| Crystal | Symmetry | Case | Method | Remark | Result |
|---|---|---|---|---|---|
| ZrRh2Ga | I4/mmm | - | LAK | - | density of states within about 0.2 eV of the Fermi level 0.273 states/eV per atom; mean Fermi velocity 6.884 10⁵ m/s |
| HfIn<sub>3</sub>N<sub>4</sub> | No. 221 | (110) biaxial strain, ε = +0.8% | TPSS | - | density of states within about 0.2 eV of the Fermi level 0.269 states/eV per atom; energy relative to the unstrained cell 1.054 meV/atom; mean in-plane stress, positive in tension 2.042 GPa |
| HfTaWMo | Pmmm | - | r²SCAN | - | density of states within about 0.2 eV of the Fermi level 1.177 states/eV per atom; mean Fermi velocity 5.233 10⁵ m/s; Drude plasma energy (mean over directions) 8.102 eV; resistivity times mean free path, ρλ (mean over directions) 4.862 10⁻¹⁶ Ω m² |
| AgCu<sub>2</sub>Ta | No. 187 | - | GGA-PBEsol | - | density of states within about 0.2 eV of the Fermi level 0.537 states/eV per atom; mean Fermi velocity 5.318 10⁵ m/s; shear modulus (Hill average) 41.51 GPa; Young's modulus (Hill average) 114.0 GPa; elastic constant C11 210.3 GPa; elastic constant C12 150.3 GPa |
| As<sub>2</sub>GeZn | No. 160 | - | r²SCAN | - | density of states within about 0.2 eV of the Fermi level 0.126 states/eV per atom; Drude plasma energy (along c) 1.263 eV; resistivity times mean free path, ρλ (mean over directions) 92.87 10⁻¹⁶ Ω m²; resistivity times mean free path, ρλ (in the basal plane) 79.57 10⁻¹⁶ Ω m²; resistivity times mean free path, ρλ (along c) 139.5 10⁻¹⁶ Ω m² |
| Mo<sub>5</sub>W<sub>3</sub> | No. 229 | - | r2SCAN+SOC | - | density of states within about 0.2 eV of the Fermi level 0.494 states/eV per atom |
| Au<sub>4</sub>Si | No. 121 | uniaxial [110] strain of -1.5% | r²SCAN | - | density of states within about 0.2 eV of the Fermi level 0.105 states/eV per atom; energy relative to the unstrained cell 0.282 meV/atom; uniaxial stress, positive in tension -0.397 GPa |
| AgSn<sub>4</sub> | No. 68 | - | OFR2 | - | density of states within about 0.2 eV of the Fermi level 0.465 states/eV per atom |
| CSiV<sub>2</sub> | No. 31 | same cell size and shape as Mo<sub>2</sub>CSi | GGA-PBEsol | - | density of states within about 0.2 eV of the Fermi level 0.583 states/eV per atom |
| CHfN<sub>2</sub>Ta<sub>2</sub> | No. 107 | - | optPBE-vdW | - | density of states within about 0.2 eV of the Fermi level 0.284 states/eV per atom |
| V2AlC MAX phase | P63/mmc | -1% uniaxial strain along [11-20] | HSE | - | density of states within about 0.2 eV of the Fermi level 0.416 states/eV per atom; energy relative to the unstrained cell 1.134 meV/atom; uniaxial stress, positive in tension -3.148 GPa |
| Nb3Mo3RuRh | Pmm2 | - | vdW-DF3-opt1 | - | density of states within about 0.2 eV of the Fermi level 1.050 states/eV per atom |
| SiSrY | No. 139 | same cell size and shape as SrYGa | LDA | - | density of states within about 0.2 eV of the Fermi level 0.950 states/eV per atom |
| GeSn | No. 12 | - | r²SCAN | doubtful: it relaxed to a cell whose proportions differ from the given one's by over 8% | density of states within about 0.2 eV of the Fermi level 0.361 states/eV per atom; mean Fermi velocity 10.09 10⁵ m/s; Drude plasma energy (mean over directions) 7.384 eV; resistivity times mean free path, ρλ (mean over directions) 11.21 10⁻¹⁶ Ω m² |
| HfN<sub>3</sub>Zr<sub>2</sub> | No. 71 | same cell size and shape as Zr<sub>2</sub>NbN<sub>3</sub> | GGA-PBEsol | - | density of states within about 0.2 eV of the Fermi level 0.308 states/eV per atom; Drude plasma energy (mean over directions) 8.594 eV; resistivity times mean free path, ρλ (mean over directions) 6.816 10⁻¹⁶ Ω m² |
| Ag<sub>3</sub>Cu<sub>2</sub>PdSn<sub>2</sub> | No. 38 | - | HISS | doubtful: differences from other cells or methods may come from unequal k-meshes, smearings or other settings | density of states within about 0.2 eV of the Fermi level 0.265 states/eV per atom |
| SnSi7 | P3m1 | -0.8% uniaxial strain along [1-100] | GGA-PBEsol | - | density of states within about 0.2 eV of the Fermi level 0.110 states/eV per atom; energy relative to the unstrained cell 0.368 meV/atom; uniaxial stress, positive in tension -0.782 GPa |
| CrRu<sub>2</sub>Zn | No. 225 | at p = 10 GPa | SCAN | - | density of states within about 0.2 eV of the Fermi level 0.519 states/eV per atom; mean Fermi velocity 3.166 10⁵ m/s |
| Sc<sub>2</sub>Y | No. 191 | - | GGA-PBEsol | - | density of states within about 0.2 eV of the Fermi level 2.042 states/eV per atom; mean Fermi velocity 2.112 10⁵ m/s; Drude plasma energy (mean over directions) 3.497 eV; Drude plasma energy (in the basal plane) 3.315 eV; Drude plasma energy (along c) 3.834 eV; resistivity times mean free path, ρλ (mean over directions) 10.33 10⁻¹⁶ Ω m² |
| BaPd<sub>2</sub>Zn | No. 166 | - | GGA-PBEsol | - | density of states within about 0.2 eV of the Fermi level 0.382 states/eV per atom; mean Fermi velocity 6.463 10⁵ m/s; shear modulus (Hill average) 24.55 GPa; Young's modulus (Hill average) 63.92 GPa; elastic constant C11 111.3 GPa; elastic constant C12 35.92 GPa |
| HfZr<sub>4</sub> | No. 71 | (010) biaxial strain, ε = +1% | r²SCAN | - | density of states within about 0.2 eV of the Fermi level 0.822 states/eV per atom; energy relative to the unstrained cell 2.931 meV/atom; mean in-plane stress, positive in tension 2.014 GPa |
| LuNSc<sub>2</sub> | No. 166 | - | HSE | - | density of states within about 0.2 eV of the Fermi level 1.037 states/eV per atom; mean Fermi velocity 2.165 10⁵ m/s; elastic constant C11 117.5 GPa; elastic constant C12 63.73 GPa; elastic constant C13 51.09 GPa; elastic constant C33 130.8 GPa |
| CN<sub>2</sub>NbZr<sub>2</sub> | No. 107 | same cell size and shape as HfZr<sub>2</sub>CN<sub>2</sub> | r²SCAN | - | density of states within about 0.2 eV of the Fermi level 0.320 states/eV per atom; Drude plasma energy (mean over directions) 6.320 eV; Drude plasma energy (in the basal plane) 7.368 eV; Drude plasma energy (along c) 3.353 eV; resistivity times mean free path, ρλ (mean over directions) 9.429 10⁻¹⁶ Ω m²; resistivity times mean free path, ρλ (in the basal plane) 7.168 10⁻¹⁶ Ω m² |
| MoSe<sub>4</sub>Ta | No. 187 | - | PBEsol+SOC | - | density of states within about 0.2 eV of the Fermi level 0.395 states/eV per atom |